Computed values

Within r2SCAN meta-GGA, Zr5AuZn4 (space group P4/mmm) is found to have a ⟨V_Bader⟩(Zr) of 16.5 Å^3, a ⟨V_Bader⟩(Au) of 24.8 Å^3 and a ⟨V_Bader⟩(Zn) of 19.8 Å^3. Within r2SCAN meta-GGA, TiIr5Al4 (space group P4/mmm) is found to have a ⟨V_Bader⟩(Ti) of 9.1 Å^3, a ⟨V_Bader⟩(Ir) of 22.3 Å^3 and a ⟨V_Bader⟩(Al) of 4.1 Å^3. Within r2SCAN meta-GGA, Sr5Ga2Sb (space group I4/mcm) is found to have a ⟨V_Bader⟩(Sr) of 24.7 Å^3, a ⟨V_Bader⟩(Ga) of 44.6 Å^3 and a ⟨V_Bader⟩(Sb) of 63.0 Å^3. Within r²SCAN+rVV10, LiCeBr5 (space group C2/c) is found to have a ⟨V_Bader⟩(Li) of 4.1 Å^3, a ⟨V_Bader⟩(Ce) of 18.9 Å^3 and a ⟨V_Bader⟩(Br) of 41.8 Å^3.